DFT-PBEsol run on OsKRbO2F4 [Cm, #8], at 4 GPa finished: volume per atom = 14.1 A^3/atom
DFT-PBEsol run on Ga3Ca4Ge [Pmm2, #25] finished: density of electronic states g(E) within roughly 0.2 eV on either side of the Fermi level = 0.602 states/eV per atom